First-principles data

Formula	Space group	System	Functional	Remark	Result
AlN(0001), with NH2 on three in four of the top Al atoms and NH3 on the rest, carrying the product of N-H* + Mo(NtBu)2(NMe2)2 → N-Mo(NtBu)2(NMe2)* + HNMe2	-	H2 adsorbed, 1.00 nm² supercell	rev-vdW-DF2//r2SCAN+rVV10	not checked against measurements; the polar slab has an unscreened field; the precursor's own reaction is doubtful	molecular adsorption energy (negative if bound) -0.09 eV
In substituting for Al at the 180° domain wall on (10-10) in wurtzite AlN	-	IDB* zigzag wall, q = 0, 185 Å² of wall per defect, wall kept planar as it moves	r2SCAN on r2SCAN+rVV10 geometries	not checked against measurements	barrier for the wall to step through the defect (easier direction) 6.132 eV; barrier for the wall to step through the defect (harder direction) 6.213 eV; highest overall climb for the wall to pass the defect (easier direction) 6.295 eV; highest overall climb for the wall to pass the defect (harder direction) 6.306 eV; barrier for the same area of wall without the defect 6.017 eV
amorphous InGaZnO4 of low density (5.53 g/cm³)	-	H atom (of a hydroxyl; nearest O at 0.999 and 1.74 Å; its O has Ga at 1.94 Å (which has 5 O), In at 2.22 Å (6 O), In at 2.53 Å (6 O)) at interstitial H (charge -1; as a hydroxyl; nearest metals In at 2.5 Å, Ga at 2.6 Å, In at 2.8 Å, In at 2.8 Å and Zn at 2.9 Å)	HSE06 on r2SCAN geometries	such values missed their lab check, which had only other elements; a learned potential made the glass; it may ionize in a larger cell; metals trap two of the electrons, and in HSE06 such forms are almost never as stable as charge +1	quadrupole coupling C_Q of ²H 0.202 MHz; field-gradient asymmetry η 0.05
bare ruthenium(0001)	-	reaction [C4H9S]* + Ru(EtCp)(dmpd) → dmpd* + [C4H9S]Ru(EtCp) (Ru(EtCp)(dmpd) = (2,4-dimethylpentadienyl)(ethylcyclopentadienyl)ruthenium) at a full inhibitor layer of butanethiol (bound by BuSH → C4H9S* + ½ H2; 5.7 per nm²), less one molecule per cell,, 1.57 nm² surface unit cell, gas-phase pressure of 10 Pa	transition-state theory on r2SCAN+rVV10	not checked against measurements; a higher saddle may lie on the way; from a constrained structure, not a true saddle; the separated products may be too high; with estimated vibrations	log10 of the net rate per site in s⁻¹, ignoring competing reactions (150 °C) -37.6; log10 of the net rate per site in s⁻¹, ignoring competing reactions (250 °C) -29.8; log10 of the net rate per site in s⁻¹, ignoring competing reactions (350 °C) -24.6
HfO2(-111) (monoclinic, hydroxylated, 2.3 terminal OH nm⁻² + 2.3 bridging OH nm⁻²)	-	O atom (in C6H18HfN3O3; bonded to 2 O) of the adsorbed product of the step O-Hf(NMe2)3* + O3 → O-Hf(NMe2)2(NMeCH2-OOOH)* (earlier: Hf(NMe2)4 binds at O-H and loses NMe2 as HNMe2), coverage 0.76 × 10¹⁴ cm⁻²	PBEsol ΔSCF on r2SCAN+rVV10 geometries	not checked against measurements; the product may have lower forms; less sure, as electrons probably drifted into a level that the hole pulls down	core-level O 1s binding-energy shift (relative to O bonded to 2 O in gaseous O3) -7.91 eV
amorphous In-Ga-Zn oxide (In:Ga:Zn = 3:1:1)	-	O atom (bonded to 2 In, 1 Ga and 1 Zn; 2.83 Å from the defect) at an O vacancy holding one H (charge +1; as H on metal; the missing O was bonded to 3 In; nearest metals In at 2.1 Å, In at 2.1 Å, In at 2.1 Å, Ga at 3.5 Å and In at 3.8 Å)	r2SCAN meta-GGA	not checked against measurements; a learned potential made the glass; without the cell's charged background, about 0.2 eV higher per unit of positive charge; with the core hole its sign may differ	initial-state O 1s binding-energy shift (relative to its element's mean in the defect-free film) 0.35 eV; initial-state O 1s binding-energy shift (relative to the same atom without the defect) -0.08 eV
clean (111) surface of copper	-	N atom (bonded to 2 H and N, and to Cu of the surface) of intact adsorbed MeNHNH2, coverage 1.14 × 10¹⁴ cm⁻²	r2SCAN ΔSCF on r2SCAN+rVV10 geometries	its lab check passed, but had no case like this	core-level N 1s binding energy (from the Fermi level, calibrated to one measured line) 400.89 eV
BaIn	Cmcm	at the r2SCAN equilibrium geometry, lattice constants ordered c < a < b	r2SCAN with spin–orbit coupling + Boltzmann transport with a constant mean free path	not checked against measurements	transverse orbital magnetoresistance Δρ/ρ (averaged over three axes, with field times mean free path at 100 T nm) 3.3 %; transverse orbital magnetoresistance Δρ/ρ (averaged over three axes, with field times mean free path at 1000 T nm) 100 %; longitudinal orbital magnetoresistance Δρ/ρ (averaged over three axes, with field times mean free path at 100 T nm) 1.2 %; longitudinal orbital magnetoresistance Δρ/ρ (averaged over three axes, with field times mean free path at 1000 T nm) 18 %